Simulation summary

r2SCAN+rVV10 gives α-cristobalite SiO₂(101) precovered with 4.9 F/nm², with a further 1.2 HF/nm² adsorbed (periodic surface cell, 1.63 nm² in area) (remark: a rebuilt layer, which a real surface needn't reach) a mean Bader charge before the modification (lifted surface O bonded to 2 H of the added atoms) of -1.68 e and a mean Bader charge after the modification (lifted surface O bonded to 2 H of the added atoms) of -1.18 e.

r2SCAN+rVV10 gives β-Si₃N₄(10-10) after exchange of 1.5 N/nm² for Cl at a Cl:N ratio of 3:1, starting from the bare surface (periodic surface cell, 1.32 nm² in area) (remark: a rebuilt layer, which a real surface needn't reach) a mean Bader charge before the modification (surface Si bonded to 1 Cl of the added atoms) of 3.15 e, a mean Bader charge after the modification (surface Si bonded to 1 Cl of the added atoms) of 3.17 e, a mean length of the intact back bonds to N before the modification (surface Si bonded to 1 Cl of the added atoms) of 1.727 Å and a mean length of the intact back bonds to N after the modification (surface Si bonded to 1 Cl of the added atoms) of 1.709 Å.

r2SCAN+rVV10 predicts that initially clean amorphous HfO₂ after adsorption of 5.0 HBr/nm² (periodic surface cell, 1.20 nm² in area) (remark: a rebuilt layer, which a real surface needn't reach; one patch of a glass that a learned potential made) has a mean Bader charge before the modification (lifted surface O bonded to 1 H of the added atoms) of -1.32 e, a mean Bader charge after the modification (lifted surface O bonded to 1 H of the added atoms) of -1.30 e, a mean length of the intact back bonds to Hf before the modification (lifted surface O bonded to 1 H of the added atoms) of 2.060 Å and a mean length of the intact back bonds to Hf after the modification (lifted surface O bonded to 1 H of the added atoms) of 2.134 Å.

r2SCAN+rVV10 predicts that HF-modified GaN(0001) (3.8 HF adsorbed per nm², top Ga initially 75% OH-capped and 25% H₂O-capped) (periodic surface cell, 1.05 nm² in area) (remark: a rebuilt layer, which a real surface needn't reach; the polar slab has an unscreened field; the starting surface has a lower form) has a mean Bader charge before the modification (surface Ga bonded to 1 F of the added atoms) of 1.74 e, a mean Bader charge after the modification (surface Ga bonded to 1 F of the added atoms) of 1.78 e, a mean length of the intact back bonds to N before the modification (surface Ga bonded to 1 F of the added atoms) of 1.944 Å and a mean length of the intact back bonds to N after the modification (surface Ga bonded to 1 F of the added atoms) of 1.926 Å.

r2SCAN+rVV10 gives the clean (111) surface of cubic bixbyite In₂O₃ following hydrogen adsorption to a coverage of 4.5 atoms/nm² (periodic surface cell, 1.78 nm² in area) (remark: a rebuilt layer, which a real surface needn't reach; electrons probably enter the slab's conduction band, so it's sensitive to the cell and method) a mean Bader charge before the modification (surface O bonded to 1 H of the added atoms) of -1.24 e, a mean Bader charge after the modification (surface O bonded to 1 H of the added atoms) of -1.27 e, a mean length of the intact back bonds to In before the modification (surface O bonded to 1 H of the added atoms) of 2.138 Å and a mean length of the intact back bonds to In after the modification (surface O bonded to 1 H of the added atoms) of 2.279 Å.

r2SCAN+rVV10 predicts that initially bare InP(110), after adsorbing 2.0 HBr per nm² (1.47 nm² cell) has a mean Bader charge before the modification (surface P bonded to 1 H of the added atoms) of -0.82 e, a mean Bader charge after the modification (surface P bonded to 1 H of the added atoms) of -0.14 e, a mean length of the intact back bonds to In before the modification (surface P bonded to 1 H of the added atoms) of 2.528 Å and a mean length of the intact back bonds to In after the modification (surface P bonded to 1 H of the added atoms) of 2.562 Å.

r2SCAN+rVV10 gives hydroxylated bixbyite Y₂O₃(111) [3.1 bridging OH nm⁻², 0.5 OH nm⁻² → Cl] (periodic surface cell, 1.94 nm² in area) a mean Bader charge before the modification (surface Y bonded to 1 Cl of the added atoms) of 2.23 e, a mean Bader charge after the modification (surface Y bonded to 1 Cl of the added atoms) of 2.21 e, a mean length of the intact back bonds to O before the modification (surface Y bonded to 1 Cl of the added atoms) of 2.276 Å and a mean length of the intact back bonds to O after the modification (surface Y bonded to 1 Cl of the added atoms) of 2.266 Å.

r2SCAN+rVV10 gives a rearranged hydroxyl-terminated (OH) hexagonal La₂O₃(0001) slab in which Cl atoms replace 5.0 OH groups per nm² (periodic surface cell, 1.20 nm² in area) (remark: a rebuilt layer, which a real surface needn't reach) a mean Bader charge before the modification (surface La bonded to 2 Cl of the added atoms) of 2.15 e, a mean Bader charge after the modification (surface La bonded to 2 Cl of the added atoms) of 2.12 e, a mean length of the intact back bonds to O before the modification (surface La bonded to 2 Cl of the added atoms) of 2.492 Å and a mean length of the intact back bonds to O after the modification (surface La bonded to 2 Cl of the added atoms) of 2.547 Å.

r2SCAN+rVV10 gives initially bare Al(110), after adsorbing 6.7 Cl per nm² (0.90 nm² cell) a mean Bader charge before the modification (surface Al bonded to 1 Cl of the added atoms) of -0.07 e, a mean Bader charge after the modification (surface Al bonded to 1 Cl of the added atoms) of 0.48 e, a mean length of the intact back bonds to Al before the modification (surface Al bonded to 1 Cl of the added atoms) of 2.789 Å and a mean length of the intact back bonds to Al after the modification (surface Al bonded to 1 Cl of the added atoms) of 2.785 Å.

r2SCAN+rVV10 predicts that mixed H/I-terminated Si(100)-(2×1), made from the one-H-per-dimer-atom surface by replacing 1.7 H per nm² with I (periodic surface cell, 1.18 nm² in area) has a mean Bader charge before the modification (surface Si bonded to 1 I of the added atoms) of 0.68 e, a mean Bader charge after the modification (surface Si bonded to 1 I of the added atoms) of 0.35 e, a mean length of the intact back bonds to Si before the modification (surface Si bonded to 1 I of the added atoms) of 2.373 Å and a mean length of the intact back bonds to Si after the modification (surface Si bonded to 1 I of the added atoms) of 2.372 Å.

r2SCAN+rVV10 gives initially bare Ru(0001), after adsorbing 4.0 N per nm² (0.76 nm² cell) a mean Bader charge before the modification (surface Ru bonded to 1 N of the added atoms) of -0.06 e, a mean Bader charge after the modification (surface Ru bonded to 1 N of the added atoms) of 0.25 e, a mean length of the intact back bonds to Ru before the modification (surface Ru bonded to 1 N of the added atoms) of 2.656 Å and a mean length of the intact back bonds to Ru after the modification (surface Ru bonded to 1 N of the added atoms) of 2.673 Å.

r2SCAN+rVV10 predicts that a rearranged model of amorphous Al₂O₃ with OH termination in which chlorine replaces 0.9 OH groups per square nanometer (periodic surface cell, 1.11 nm² in area) (remark: one patch of a glass that a learned potential made) has a mean Bader charge before the modification (surface Al bonded to 1 Cl of the added atoms) of 2.57 e, a mean Bader charge after the modification (surface Al bonded to 1 Cl of the added atoms) of 2.55 e, a mean length of the intact back bonds to O before the modification (surface Al bonded to 1 Cl of the added atoms) of 1.824 Å and a mean length of the intact back bonds to O after the modification (surface Al bonded to 1 Cl of the added atoms) of 1.808 Å.

r2SCAN+rVV10 gives iridium (111) surface, bare before adsorption, with 11.8 × 10¹⁴ I atoms/cm² adsorbed (periodic surface cell, 0.76 nm² in area) (remark: a rebuilt layer, which a real surface needn't reach) a mean Bader charge before the modification (surface Ir bonded to 1 I of the added atoms) of -0.07 e, a mean Bader charge after the modification (surface Ir bonded to 1 I of the added atoms) of -0.02 e, a mean length of the intact back bonds to Ir before the modification (surface Ir bonded to 1 I of the added atoms) of 2.698 Å and a mean length of the intact back bonds to Ir after the modification (surface Ir bonded to 1 I of the added atoms) of 2.695 Å.

r2SCAN+rVV10 gives nickel (110) surface, bare before adsorption, with 5.9 × 10¹⁴ H atoms/cm² adsorbed (periodic surface cell, 0.68 nm² in area) (remark: its electronic state is in doubt) a mean Bader charge before the modification (surface Ni bonded to 1 H of the added atoms) of -0.03 e, a mean Bader charge after the modification (surface Ni bonded to 1 H of the added atoms) of 0.05 e, a mean length of the intact back bonds to Ni before the modification (surface Ni bonded to 1 H of the added atoms) of 2.443 Å and a mean length of the intact back bonds to Ni after the modification (surface Ni bonded to 1 H of the added atoms) of 2.444 Å.

r2SCAN+rVV10 predicts that formerly bare TiN(100) after exchanging 1.4 N per nm² for Cl at 3 Cl per N (periodic surface cell, 0.71 nm² in area) has a mean Bader charge before the modification (surface Ti bonded to 1 Cl of the added atoms) of 1.84 e, a mean Bader charge after the modification (surface Ti bonded to 1 Cl of the added atoms) of 1.83 e, a mean length of the intact back bonds to N before the modification (surface Ti bonded to 1 Cl of the added atoms) of 2.088 Å and a mean length of the intact back bonds to N after the modification (surface Ti bonded to 1 Cl of the added atoms) of 2.090 Å.

r2SCAN+rVV10 gives initially bare NiSi(010), in the setting Pnma, whose b is the shortest axis, after adsorbing 14.2 H per nm² (1.13 nm² cell) (remark: a rebuilt layer, which a real surface needn't reach; the starting surface has a lower form) a mean Bader charge before the modification (surface Ni bonded to 2 H of the added atoms) of -0.41 e, a mean Bader charge after the modification (surface Ni bonded to 2 H of the added atoms) of -0.30 e, a mean length of the intact back bonds to Si before the modification (surface Ni bonded to 2 H of the added atoms) of 2.285 Å and a mean length of the intact back bonds to Si after the modification (surface Ni bonded to 2 H of the added atoms) of 2.286 Å.

r2SCAN+rVV10 predicts that the (110) face of Mo carrying half a monolayer of O adatoms in threefold hollows with 2×1 periodicity, following adsorptive uptake of 7.2 Cl per nm² (periodic surface cell, 1.12 nm² in area) (remark: a rebuilt layer, which a real surface needn't reach) has a mean Bader charge before the modification (surface Mo bonded to 1 Cl of the added atoms) of 0.49 e, a mean Bader charge after the modification (surface Mo bonded to 1 Cl of the added atoms) of 0.81 e, a mean length of the intact back bonds to Mo, O before the modification (surface Mo bonded to 1 Cl of the added atoms) of 2.602 Å and a mean length of the intact back bonds to Mo, O after the modification (surface Mo bonded to 1 Cl of the added atoms) of 2.620 Å.

r2SCAN+rVV10 gives initially bare Ge(100), with buckled dimers (p(2×2)), after adsorbing 9.4 H per nm² (1.28 nm² cell) (remark: a rebuilt layer, which a real surface needn't reach) a mean Bader charge before the modification (surface Ge bonded to 1 H of the added atoms) of 0.07 e, a mean Bader charge after the modification (surface Ge bonded to 1 H of the added atoms) of 0.32 e, a mean length of the intact back bonds to Ge before the modification (surface Ge bonded to 1 H of the added atoms) of 2.499 Å and a mean length of the intact back bonds to Ge after the modification (surface Ge bonded to 1 H of the added atoms) of 2.469 Å.

r2SCAN+rVV10 gives the clean RuAl(110) surface after uptake of 12.0 F atoms/nm² (periodic surface cell, 1.00 nm² in area) (remark: a rebuilt layer, which a real surface needn't reach; r2SCAN+rVV10's magnetism here may be an artefact) a mean Bader charge before the modification (surface Ru bonded to 1 F of the added atoms) of -1.83 e, a mean Bader charge after the modification (surface Ru bonded to 1 F of the added atoms) of 0.15 e, a mean length of the intact back bonds to Al before the modification (surface Ru bonded to 1 F of the added atoms) of 2.577 Å and a mean length of the intact back bonds to Al after the modification (surface Ru bonded to 1 F of the added atoms) of 2.895 Å.

r2SCAN+rVV10 predicts that the clean NiAl(110) surface after uptake of 8.7 I atoms/nm² (periodic surface cell, 0.92 nm² in area) (remark: a rebuilt layer, which a real surface needn't reach) has a mean Bader charge before the modification (lifted surface Al bonded to 4 I of the added atoms) of 1.51 e and a mean Bader charge after the modification (lifted surface Al bonded to 4 I of the added atoms) of 2.18 e.

r2SCAN+rVV10 predicts that the pristine monoclinic ZrO₂(-111) slab after adding 0.8 HF per nm² as adsorbate (periodic surface cell, 1.33 nm² in area) has a mean Bader charge before the modification (surface O bonded to 1 H of the added atoms) of -1.21 e, a mean Bader charge after the modification (surface O bonded to 1 H of the added atoms) of -1.27 e, a mean length of the intact back bonds to Zr before the modification (surface O bonded to 1 H of the added atoms) of 1.979 Å and a mean length of the intact back bonds to Zr after the modification (surface O bonded to 1 H of the added atoms) of 2.205 Å.

r2SCAN+rVV10 gives the restructured bare (010) surface of β-Ga₂O₃ following adsorption of 2.9 molecules of HF per square nanometer (periodic surface cell, 1.37 nm² in area) (remark: a rebuilt layer, which a real surface needn't reach) a mean Bader charge before the modification (surface O bonded to 1 H of the added atoms) of -1.24 e, a mean Bader charge after the modification (surface O bonded to 1 H of the added atoms) of -1.27 e, a mean length of the intact back bonds to Ga before the modification (surface O bonded to 1 H of the added atoms) of 1.831 Å and a mean length of the intact back bonds to Ga after the modification (surface O bonded to 1 H of the added atoms) of 1.921 Å.

r2SCAN+rVV10 gives the surface formed by adsorbing HCl on bare MgO(100) at an areal density of 2.8 nm⁻² (periodic surface cell, 1.41 nm² in area) (remark: a rebuilt layer, which a real surface needn't reach) a mean Bader charge before the modification (surface Mg bonded to 1 Cl of the added atoms) of 1.74 e, a mean Bader charge after the modification (surface Mg bonded to 1 Cl of the added atoms) of 1.75 e, a mean length of the intact back bonds to O before the modification (surface Mg bonded to 1 Cl of the added atoms) of 2.095 Å and a mean length of the intact back bonds to O after the modification (surface Mg bonded to 1 Cl of the added atoms) of 2.143 Å.

r2SCAN+rVV10 gives a slab of Si₀.₅Ge₀.₅(100)-(2×1) with each dimer atom's dangling bond saturated by one Cl and a further 0.8 O atoms adsorbed per nm² (periodic surface cell, 1.23 nm² in area) (remark: a rebuilt layer, which a real surface needn't reach; one random arrangement of the alloy) a mean Bader charge before the modification (surface Si bonded to 1 O of the added atoms) of 0.52 e, a mean Bader charge after the modification (surface Si bonded to 1 O of the added atoms) of 1.42 e, a mean length of the intact back bonds to Ge, Si before the modification (surface Si bonded to 1 O of the added atoms) of 2.404 Å and a mean length of the intact back bonds to Ge, Si after the modification (surface Si bonded to 1 O of the added atoms) of 2.391 Å.